Relaxed structures from a DFT study of a neutral S atom on Si's site in clean Si(001)-2×1, with its top layer of Ge

They can include metastable forms and reference structures, such as a clean host or a free molecule. Learned potentials proposed many of the starting structures, and made any amorphous part.

A slab (Ge16H32SSi207), relaxed in r2SCAN+rVV10 with the first 64 atoms held:
256
Lattice="15.3748 0 0 0 15.3748 0 0 0 32.5" pbc="T T F"
H 1.133 1.922 6
H 2.711 1.922 6
H 4.977 1.922 6
H 6.554 1.922 6
H 8.82 1.922 6
H 10.398 1.922 6
H 12.664 1.922 6
H 14.242 1.922 6
H 1.133 5.766 6
H 2.711 5.766 6
H 4.977 5.766 6
H 6.554 5.766 6
H 8.82 5.766 6
H 10.398 5.766 6
H 12.664 5.766 6
H 14.242 5.766 6
H 1.133 9.609 6
H 2.711 9.609 6
H 4.977 9.609 6
H 6.554 9.609 6
H 8.82 9.609 6
H 10.398 9.609 6
H 12.664 9.609 6
H 14.242 9.609 6
H 1.133 13.453 6
H 2.711 13.453 6
H 4.977 13.453 6
H 6.554 13.453 6
H 8.82 13.453 6
H 10.398 13.453 6
H 12.664 13.453 6
H 14.242 13.453 6
Si 0 1.922 6.968
Si 3.844 1.922 6.968
Si 7.687 1.922 6.968
Si 11.531 1.922 6.968
Si 0 5.766 6.968
Si 3.844 5.766 6.968
Si 7.687 5.766 6.968
Si 11.531 5.766 6.968
Si 0 9.609 6.968
Si 3.844 9.609 6.968
Si 7.687 9.609 6.968
Si 11.531 9.609 6.968
Si 0 13.453 6.968
Si 3.844 13.453 6.968
Si 7.687 13.453 6.968
Si 11.531 13.453 6.968
Si 0 0 8.327
Si 3.844 0 8.327
Si 7.687 0 8.327
Si 11.531 0 8.327
Si 0 3.844 8.327
Si 3.844 3.844 8.327
Si 7.687 3.844 8.327
Si 11.531 3.844 8.327
Si 0 7.687 8.327
Si 3.844 7.687 8.327
Si 7.687 7.687 8.327
Si 11.531 7.687 8.327
Si 0 11.531 8.327
Si 3.844 11.531 8.327
Si 7.687 11.531 8.327
Si 11.531 11.531 8.327
Si 1.921 0 9.682
Si 5.766 0 9.687
Si 9.609 0 9.681
Si 13.453 0 9.687
Si 1.922 3.844 9.682
Si 5.766 3.844 9.687
Si 9.61 3.844 9.681
Si 13.453 3.844 9.687
Si 1.921 7.688 9.682
Si 5.766 7.688 9.687
Si 9.609 7.687 9.682
Si 13.453 7.687 9.687
Si 1.921 11.531 9.682
Si 5.766 11.531 9.687
Si 9.61 11.531 9.681
Si 13.453 11.531 9.687
Si 1.921 1.922 11.037
Si 5.766 1.922 11.047
Si 9.61 1.922 11.037
Si 13.453 1.922 11.047
Si 1.921 5.766 11.039
Si 5.766 5.766 11.047
Si 9.61 5.766 11.038
Si 13.453 5.765 11.048
Si 1.921 9.609 11.039
Si 5.766 9.61 11.047
Si 9.61 9.61 11.037
Si 13.453 9.609 11.047
Si 1.919 13.453 11.039
Si 5.766 13.453 11.047
Si 9.611 13.453 11.038
Si 13.453 13.452 11.047
Si 0.005 1.922 12.402
Si 3.837 1.922 12.399
Si 7.694 1.921 12.4
Si 11.526 1.922 12.401
Si 0.005 5.765 12.404
Si 3.838 5.766 12.401
Si 7.694 5.765 12.401
Si 11.526 5.766 12.402
Si 0.004 9.609 12.403
Si 3.838 9.61 12.401
Si 7.694 9.61 12.401
Si 11.526 9.61 12.401
Si 0.003 13.453 12.405
Si 3.837 13.453 12.399
Si 7.694 13.452 12.4
Si 11.527 13.453 12.401
Si 0.006 0.001 13.763
Si 3.834 0.001 13.757
Si 7.701 -0.001 13.758
Si 11.527 0.001 13.76
Si 0.005 3.842 13.762
Si 3.832 3.843 13.759
Si 7.696 3.842 13.759
Si 11.521 3.844 13.76
Si 0.009 7.688 13.763
Si 3.838 7.688 13.759
Si 7.702 7.688 13.759
Si 11.527 7.689 13.761
Si 0.004 11.529 13.764
Si 3.832 11.532 13.76
Si 7.696 11.531 13.761
Si 11.522 11.532 13.76
Si 13.452 0.005 15.109
Si 1.919 3.842 15.137
Si 5.764 3.84 15.097
Si 9.608 3.842 15.137
Si 13.448 3.843 15.105
Si 1.926 7.689 15.137
Si 5.771 7.689 15.096
Si 9.616 7.69 15.138
Si 13.455 7.689 15.107
Si 1.919 11.53 15.138
Si 5.763 11.533 15.099
Si 9.609 11.533 15.138
Si 13.448 11.532 15.107
Si 1.922 15.373 15.135
Si 5.767 15.372 15.093
Si 9.615 15.372 15.136
Si 5.764 1.916 16.445
Si 5.769 5.765 16.444
Si 5.769 9.61 16.448
Si 5.765 13.456 16.449
Si 1.916 1.919 16.503
Si 9.613 1.919 16.503
Si 13.446 1.928 16.465
Si 1.922 5.766 16.501
Si 9.615 5.766 16.501
Si 13.452 5.764 16.456
Si 1.926 9.609 16.507
Si 9.619 9.613 16.505
Si 13.454 9.61 16.462
Si 1.916 13.452 16.502
Si 9.612 13.454 16.506
Si 13.448 13.456 16.458
Si 3.869 1.908 17.827
Si 7.661 1.906 17.826
Si 15.345 1.923 17.843
Si 3.876 5.764 17.827
Si 7.664 5.766 17.827
Si 11.557 5.765 17.843
Si 15.35 5.769 17.836
Si 3.879 9.611 17.838
Si 7.666 9.621 17.829
Si 15.354 9.612 17.842
Si 3.867 13.446 17.828
Si 7.66 13.455 17.832
Si 11.555 13.456 17.848
Si 15.344 13.456 17.839
Si 11.548 1.928 17.855
Si 11.561 9.619 17.851
Si 11.549 0.004 19.211
Si 15.305 0.001 19.202
Si 3.89 3.837 19.174
Si 7.664 3.833 19.168
Si 11.572 3.855 19.221
Si 15.346 3.85 19.197
Si 3.878 7.681 19.19
Si 7.649 7.694 19.178
Si 11.571 7.686 19.198
Si 15.329 7.687 19.198
Si 3.907 11.532 19.197
Si 7.665 11.539 19.191
Si 11.586 11.54 19.217
Si 15.349 11.536 19.198
Si 3.858 15.362 19.187
Si 7.629 15.37 19.203
Si 1.943 3.841 20.463
Si 9.592 3.834 20.496
Si 1.92 7.686 20.47
Si 9.6 7.728 20.466
Si 1.945 11.532 20.464
Si 9.618 11.552 20.483
Si 1.895 15.368 20.466
Si 9.584 15.358 20.492
Si 5.79 3.803 20.593
Si 13.473 3.855 20.646
Si 5.771 7.715 20.62
Si 13.447 7.7 20.639
Si 5.795 11.532 20.635
Si 5.73 15.344 20.627
Si 13.424 0.004 20.654
Si 13.482 11.538 20.651
Si 1.91 1.919 21.797
Si 9.594 1.91 21.823
Si 1.977 5.761 21.802
Si 9.691 5.801 21.751
Si 1.939 9.611 21.803
Si 9.634 9.634 21.808
Si 1.922 13.449 21.809
Si 9.606 13.453 21.839
Si 5.737 5.743 21.923
Si 5.716 1.898 21.995
Si 13.451 1.935 22.035
Si 13.481 5.783 22.022
Si 5.782 9.62 22.034
Si 13.47 9.613 22.036
Si 5.769 13.439 22.044
Si 13.455 13.459 22.044
S 7.802 5.766 23.079
Si 7.685 1.677 23.264
Si 0.074 1.799 23.307
Si 3.748 2.039 23.293
Si 11.446 2.04 23.302
Si 3.825 5.626 23.331
Si 11.468 5.704 23.291
Si 0.116 5.904 23.295
Si 0.097 9.479 23.298
Si 7.79 9.494 23.268
Si 3.784 9.74 23.293
Si 11.466 9.736 23.277
Si 3.769 13.313 23.304
Si 11.462 13.325 23.314
Si 0.079 13.582 23.308
Si 7.761 13.555 23.324
Ge 8.754 3.647 23.915
Ge 0.95 3.847 24.111
Ge 2.953 7.687 24.118
Ge 0.941 11.532 24.117
Ge 8.665 11.517 24.102
Ge 2.907 15.36 24.115
Ge 10.594 15.366 24.101
Ge 10.637 7.719 24.164
Ge 8.247 7.657 24.847
Ge 0.53 0.002 24.912
Ge 3.334 3.823 24.919
Ge 11.012 3.893 24.884
Ge 0.574 7.687 24.91
Ge 3.322 11.523 24.912
Ge 11.021 11.517 24.897
Ge 8.233 15.352 24.929

A slab (Ge16H32SSi207), relaxed in r2SCAN+rVV10 with the first 64 atoms held:
256
Lattice="15.3748 0 0 0 15.3748 0 0 0 32.5" pbc="T T F"
H 1.133 1.922 6
H 2.711 1.922 6
H 4.977 1.922 6
H 6.554 1.922 6
H 8.82 1.922 6
H 10.398 1.922 6
H 12.664 1.922 6
H 14.242 1.922 6
H 1.133 5.766 6
H 2.711 5.766 6
H 4.977 5.766 6
H 6.554 5.766 6
H 8.82 5.766 6
H 10.398 5.766 6
H 12.664 5.766 6
H 14.242 5.766 6
H 1.133 9.609 6
H 2.711 9.609 6
H 4.977 9.609 6
H 6.554 9.609 6
H 8.82 9.609 6
H 10.398 9.609 6
H 12.664 9.609 6
H 14.242 9.609 6
H 1.133 13.453 6
H 2.711 13.453 6
H 4.977 13.453 6
H 6.554 13.453 6
H 8.82 13.453 6
H 10.398 13.453 6
H 12.664 13.453 6
H 14.242 13.453 6
Si 0 1.922 6.968
Si 3.844 1.922 6.968
Si 7.687 1.922 6.968
Si 11.531 1.922 6.968
Si 0 5.766 6.968
Si 3.844 5.766 6.968
Si 7.687 5.766 6.968
Si 11.531 5.766 6.968
Si 0 9.609 6.968
Si 3.844 9.609 6.968
Si 7.687 9.609 6.968
Si 11.531 9.609 6.968
Si 0 13.453 6.968
Si 3.844 13.453 6.968
Si 7.687 13.453 6.968
Si 11.531 13.453 6.968
Si 0 0 8.327
Si 3.844 0 8.327
Si 7.687 0 8.327
Si 11.531 0 8.327
Si 0 3.844 8.327
Si 3.844 3.844 8.327
Si 7.687 3.844 8.327
Si 11.531 3.844 8.327
Si 0 7.687 8.327
Si 3.844 7.687 8.327
Si 7.687 7.687 8.327
Si 11.531 7.687 8.327
Si 0 11.531 8.327
Si 3.844 11.531 8.327
Si 7.687 11.531 8.327
Si 11.531 11.531 8.327
Si 1.921 0 9.682
Si 5.765 0 9.687
Si 9.609 0 9.682
Si 13.453 0 9.687
Si 1.922 3.844 9.681
Si 5.766 3.844 9.687
Si 9.61 3.844 9.682
Si 13.453 3.844 9.687
Si 1.921 7.688 9.682
Si 5.765 7.688 9.687
Si 9.609 7.688 9.682
Si 13.453 7.687 9.687
Si 1.921 11.531 9.681
Si 5.766 11.531 9.687
Si 9.61 11.531 9.681
Si 13.453 11.531 9.687
Si 1.921 1.922 11.037
Si 5.765 1.922 11.048
Si 9.61 1.922 11.037
Si 13.453 1.922 11.048
Si 1.921 5.766 11.037
Si 5.765 5.766 11.048
Si 9.61 5.766 11.037
Si 13.454 5.766 11.048
Si 1.921 9.61 11.037
Si 5.766 9.61 11.048
Si 9.61 9.61 11.038
Si 13.454 9.609 11.048
Si 1.919 13.452 11.038
Si 5.765 13.453 11.048
Si 9.611 13.452 11.038
Si 13.454 13.452 11.047
Si 0.006 1.921 12.402
Si 3.836 1.922 12.4
Si 7.694 1.921 12.4
Si 11.526 1.922 12.401
Si 0.006 5.765 12.403
Si 3.836 5.766 12.4
Si 7.694 5.765 12.4
Si 11.526 5.766 12.401
Si 0.006 9.609 12.402
Si 3.837 9.611 12.4
Si 7.694 9.61 12.401
Si 11.526 9.61 12.401
Si 0.005 13.452 12.405
Si 3.835 13.452 12.4
Si 7.694 13.452 12.4
Si 11.528 13.453 12.401
Si 0.009 0 13.763
Si 3.832 -0.001 13.757
Si 7.701 -0.002 13.759
Si 11.528 0 13.76
Si 0.006 3.843 13.762
Si 3.829 3.844 13.759
Si 7.694 3.843 13.759
Si 11.52 3.844 13.76
Si 0.011 7.688 13.762
Si 3.835 7.689 13.758
Si 7.702 7.688 13.758
Si 11.527 7.688 13.76
Si 0.007 11.529 13.764
Si 3.831 11.532 13.761
Si 7.696 11.531 13.761
Si 11.523 11.531 13.761
Si 13.455 0.001 15.107
Si 1.918 3.843 15.141
Si 5.76 3.842 15.095
Si 9.607 3.842 15.137
Si 13.449 3.843 15.103
Si 1.925 7.689 15.14
Si 5.768 7.692 15.093
Si 9.615 7.69 15.137
Si 13.457 7.688 15.104
Si 1.919 11.53 15.143
Si 5.762 11.534 15.099
Si 9.609 11.534 15.138
Si 13.451 11.529 15.106
Si 1.922 15.373 15.14
Si 5.766 15.37 15.091
Si 9.616 15.372 15.136
Si 5.76 1.915 16.439
Si 5.764 5.769 16.44
Si 5.768 9.611 16.447
Si 1.915 1.92 16.508
Si 9.612 1.918 16.501
Si 13.448 1.926 16.459
Si 1.918 5.767 16.506
Si 9.614 5.766 16.501
Si 13.453 5.765 16.454
Si 1.923 9.608 16.513
Si 9.618 9.612 16.504
Si 13.456 9.607 16.46
Si 1.92 13.452 16.508
Si 5.766 13.456 16.451
Si 9.614 13.454 16.508
Si 13.453 13.452 16.456
Si 3.871 1.91 17.831
Si 7.654 1.904 17.817
Si 11.553 1.924 17.848
Si 15.343 1.923 17.846
Si 3.875 5.765 17.83
Si 7.657 5.771 17.821
Si 11.559 5.765 17.84
Si 15.345 5.768 17.843
Si 3.879 9.611 17.839
Si 7.665 9.622 17.827
Si 11.562 9.612 17.847
Si 15.349 9.607 17.849
Si 3.873 13.452 17.836
Si 7.661 13.46 17.836
Si 11.562 13.451 17.845
Si 15.346 13.452 17.843
Si 7.631 0.002 19.203
Si 15.306 -0.001 19.202
Si 3.893 3.838 19.179
Si 7.653 3.833 19.151
Si 15.337 3.849 19.205
Si 11.585 3.851 19.209
Si 3.873 7.683 19.195
Si 7.642 7.696 19.177
Si 11.566 7.685 19.201
Si 15.313 7.683 19.21
Si 3.913 11.533 19.199
Si 7.669 11.54 19.192
Si 11.595 11.532 19.211
Si 15.346 11.531 19.206
Si 3.871 15.369 19.201
Si 11.555 15.373 19.203
Si 9.592 3.827 20.448
Si 9.591 0.016 20.479
Si 1.942 3.838 20.461
Si 1.91 7.683 20.471
Si 9.59 7.718 20.466
Si 1.949 11.529 20.463
Si 9.627 11.54 20.473
Si 1.896 15.371 20.464
Si 5.792 3.794 20.599
Si 5.768 7.724 20.623
Si 5.8 11.538 20.64
Si 5.746 15.366 20.647
Si 13.426 0.002 20.651
Si 13.467 3.848 20.659
Si 13.43 7.688 20.659
Si 13.478 11.529 20.661
Si 9.662 5.767 21.74
Si 1.913 1.919 21.803
Si 9.58 1.938 21.819
Si 1.962 5.755 21.805
Si 1.934 9.608 21.807
Si 9.646 9.627 21.819
Si 1.924 13.449 21.807
Si 9.611 13.464 21.812
Si 5.754 5.747 21.919
Si 5.762 1.909 22.042
Si 13.43 1.923 22.044
Si 5.79 9.627 22.043
Si 5.78 13.449 22.049
Si 13.447 13.457 22.045
Si 13.421 5.769 22.053
Si 13.446 9.608 22.057
S 7.802 5.737 23.051
Si 0.065 1.794 23.303
Si 7.759 1.824 23.294
Si 3.761 2.048 23.296
Si 11.424 2.089 23.302
Si 3.825 5.63 23.329
Si 11.39 5.686 23.33
Si 0.088 5.888 23.298
Si 0.086 9.475 23.304
Si 7.792 9.47 23.297
Si 3.786 9.749 23.299
Si 11.446 9.703 23.318
Si 3.773 13.323 23.304
Si 11.451 13.342 23.319
Si 0.077 13.578 23.306
Si 7.779 13.569 23.324
Ge 10.576 0.024 24.098
Ge 0.944 3.839 24.113
Ge 2.945 7.694 24.108
Ge 0.941 11.528 24.117
Ge 8.679 11.512 24.132
Ge 2.907 15.372 24.113
Ge 10.713 7.705 24.398
Ge 8.451 3.804 24.525
Ge 8.212 7.575 24.838
Ge 0.528 0 24.911
Ge 8.21 0.02 24.906
Ge 3.334 3.828 24.926
Ge 10.994 3.886 24.933
Ge 0.564 7.678 24.91
Ge 3.324 11.533 24.918
Ge 11.046 11.526 24.906

A slab (Ge16H32SSi207), relaxed in r2SCAN+rVV10 with the first 64 atoms held:
256
Lattice="15.3748 0 0 0 15.3748 0 0 0 32.5" pbc="T T F"
H 1.133 1.922 6
H 2.711 1.922 6
H 4.977 1.922 6
H 6.554 1.922 6
H 8.82 1.922 6
H 10.398 1.922 6
H 12.664 1.922 6
H 14.242 1.922 6
H 1.133 5.766 6
H 2.711 5.766 6
H 4.977 5.766 6
H 6.554 5.766 6
H 8.82 5.766 6
H 10.398 5.766 6
H 12.664 5.766 6
H 14.242 5.766 6
H 1.133 9.609 6
H 2.711 9.609 6
H 4.977 9.609 6
H 6.554 9.609 6
H 8.82 9.609 6
H 10.398 9.609 6
H 12.664 9.609 6
H 14.242 9.609 6
H 1.133 13.453 6
H 2.711 13.453 6
H 4.977 13.453 6
H 6.554 13.453 6
H 8.82 13.453 6
H 10.398 13.453 6
H 12.664 13.453 6
H 14.242 13.453 6
Si 0 1.922 6.968
Si 3.844 1.922 6.968
Si 7.687 1.922 6.968
Si 11.531 1.922 6.968
Si 0 5.766 6.968
Si 3.844 5.766 6.968
Si 7.687 5.766 6.968
Si 11.531 5.766 6.968
Si 0 9.609 6.968
Si 3.844 9.609 6.968
Si 7.687 9.609 6.968
Si 11.531 9.609 6.968
Si 0 13.453 6.968
Si 3.844 13.453 6.968
Si 7.687 13.453 6.968
Si 11.531 13.453 6.968
Si 0 0 8.327
Si 3.844 0 8.327
Si 7.687 0 8.327
Si 11.531 0 8.327
Si 0 3.844 8.327
Si 3.844 3.844 8.327
Si 7.687 3.844 8.327
Si 11.531 3.844 8.327
Si 0 7.687 8.327
Si 3.844 7.687 8.327
Si 7.687 7.687 8.327
Si 11.531 7.687 8.327
Si 0 11.531 8.327
Si 3.844 11.531 8.327
Si 7.687 11.531 8.327
Si 11.531 11.531 8.327
Si 1.921 0 9.681
Si 5.766 0 9.687
Si 9.61 0 9.681
Si 13.453 0 9.687
Si 1.921 3.843 9.682
Si 5.765 3.844 9.687
Si 9.609 3.843 9.682
Si 13.453 3.844 9.687
Si 1.922 7.687 9.681
Si 5.766 7.687 9.687
Si 9.61 7.687 9.682
Si 13.453 7.687 9.687
Si 1.921 11.531 9.682
Si 5.765 11.531 9.687
Si 9.609 11.531 9.682
Si 13.453 11.531 9.687
Si 1.921 1.921 11.037
Si 5.766 1.921 11.048
Si 9.61 1.921 11.037
Si 13.454 1.922 11.047
Si 1.921 5.765 11.037
Si 5.765 5.765 11.048
Si 9.61 5.765 11.037
Si 13.454 5.765 11.048
Si 1.921 9.609 11.037
Si 5.765 9.609 11.048
Si 9.61 9.609 11.037
Si 13.454 9.609 11.047
Si 1.919 13.453 11.038
Si 5.765 13.453 11.048
Si 9.611 13.453 11.038
Si 13.454 13.454 11.048
Si 0.006 1.921 12.403
Si 3.837 1.921 12.4
Si 7.694 1.92 12.4
Si 11.526 1.921 12.401
Si 0.006 5.765 12.403
Si 3.836 5.765 12.4
Si 7.694 5.765 12.401
Si 11.526 5.765 12.402
Si 0.005 9.609 12.402
Si 3.836 9.61 12.4
Si 7.694 9.61 12.4
Si 11.526 9.61 12.401
Si 0.005 13.453 12.405
Si 3.835 13.454 12.4
Si 7.694 13.453 12.401
Si 11.528 13.454 12.401
Si 0.006 0.001 13.765
Si 3.83 0 13.761
Si 7.695 -0.001 13.761
Si 11.522 0 13.761
Si 0.012 3.843 13.762
Si 3.835 3.842 13.758
Si 7.702 3.842 13.758
Si 11.528 3.843 13.76
Si 0.006 7.688 13.762
Si 3.829 7.688 13.759
Si 7.694 7.688 13.759
Si 11.521 7.688 13.76
Si 0.009 11.53 13.763
Si 3.832 11.533 13.757
Si 7.701 11.532 13.759
Si 11.528 11.532 13.76
Si 1.919 0.002 15.143
Si 13.45 0.001 15.107
Si 1.925 3.842 15.14
Si 5.769 3.84 15.092
Si 9.615 3.841 15.137
Si 13.457 3.842 15.104
Si 1.918 7.688 15.141
Si 5.76 7.689 15.095
Si 9.607 7.689 15.137
Si 13.449 7.688 15.103
Si 1.922 11.533 15.14
Si 5.765 11.535 15.09
Si 9.616 11.534 15.136
Si 13.455 11.529 15.107
Si 5.762 15.372 15.099
Si 9.609 15.372 15.138
Si 5.768 1.921 16.447
Si 5.764 5.762 16.439
Si 5.759 9.616 16.439
Si 5.765 13.45 16.45
Si 1.923 1.924 16.513
Si 9.618 1.919 16.504
Si 13.456 1.923 16.461
Si 1.919 5.764 16.506
Si 9.614 5.764 16.501
Si 13.453 5.766 16.453
Si 1.915 9.611 16.507
Si 9.612 9.612 16.501
Si 13.448 9.605 16.46
Si 1.92 13.454 16.509
Si 9.613 13.452 16.508
Si 13.452 13.453 16.457
Si 3.879 1.92 17.84
Si 7.665 1.91 17.827
Si 11.562 1.918 17.848
Si 15.35 1.925 17.85
Si 3.875 5.766 17.83
Si 7.658 5.76 17.821
Si 11.56 5.765 17.84
Si 15.346 5.764 17.842
Si 3.87 9.621 17.831
Si 7.654 9.627 17.817
Si 11.553 9.606 17.848
Si 15.343 9.608 17.846
Si 7.66 13.447 17.835
Si 3.872 13.455 17.836
Si 11.56 13.454 17.846
Si 15.345 13.454 17.843
Si 15.346 0 19.206
Si 3.874 3.849 19.195
Si 7.642 3.835 19.177
Si 11.567 3.846 19.201
Si 15.313 3.849 19.21
Si 3.893 7.693 19.178
Si 7.653 7.698 19.15
Si 11.585 7.68 19.209
Si 15.339 7.682 19.204
Si 3.87 11.537 19.201
Si 7.629 11.531 19.202
Si 11.553 11.53 19.205
Si 15.305 11.532 19.202
Si 3.913 15.373 19.199
Si 7.667 15.366 19.191
Si 11.594 15.373 19.211
Si 9.592 7.703 20.447
Si 1.949 0.002 20.463
Si 1.911 3.85 20.471
Si 9.59 3.811 20.465
Si 1.943 7.692 20.461
Si 1.896 11.536 20.464
Si 9.587 11.52 20.48
Si 9.626 15.367 20.472
Si 5.769 3.806 20.624
Si 5.792 7.737 20.599
Si 5.745 11.54 20.647
Si 5.8 15.369 20.64
Si 13.477 0.002 20.661
Si 13.431 3.842 20.66
Si 13.468 7.682 20.658
Si 13.425 11.528 20.652
Si 9.667 5.763 21.738
Si 1.934 1.924 21.806
Si 9.646 1.905 21.82
Si 1.963 5.776 21.808
Si 1.913 9.612 21.802
Si 9.582 9.594 21.817
Si 9.611 13.445 21.814
Si 1.924 13.457 21.809
Si 5.755 5.785 21.92
Si 5.791 1.904 22.044
Si 5.762 9.622 22.04
Si 13.432 9.605 22.043
Si 13.447 13.449 22.046
Si 5.779 13.458 22.049
Si 13.446 1.923 22.057
Si 13.424 5.763 22.053
S 7.804 5.79 23.049
Si 3.786 1.786 23.297
Si 11.445 1.83 23.319
Si 0.088 2.053 23.302
Si 7.793 2.061 23.298
Si 0.088 5.638 23.302
Si 11.393 5.844 23.33
Si 3.828 5.904 23.331
Si 11.425 9.445 23.301
Si 3.761 9.486 23.294
Si 0.067 9.733 23.303
Si 7.76 9.709 23.292
Si 0.076 13.324 23.308
Si 7.778 13.339 23.325
Si 3.773 13.587 23.306
Si 11.452 13.568 23.32
Ge 0.941 0 24.117
Ge 8.68 0.019 24.136
Ge 2.946 3.841 24.109
Ge 0.944 7.688 24.116
Ge 2.906 11.538 24.112
Ge 10.578 11.51 24.099
Ge 10.717 3.828 24.403
Ge 8.457 7.726 24.514
Ge 8.216 3.957 24.838
Ge 3.323 0.003 24.918
Ge 11.048 0.007 24.909
Ge 0.564 3.848 24.912
Ge 10.997 7.647 24.932
Ge 3.335 7.708 24.926
Ge 0.528 11.527 24.912
Ge 8.211 11.511 24.904
